Simulation summary

According to r2SCAN with semicore states, a Zn atom (bonded to 4 O at 1.91 to 2.13 Å) in amorphous phase of In-Ga-Zn-O with 5:1:6 cation stoichiometry (defect-free, quenched sample 6) (remark: such values missed their lab check; a learned potential made the glass) has a nuclear quadrupole coupling constant C_Q of ⁶⁷Zn of 38.7 MHz.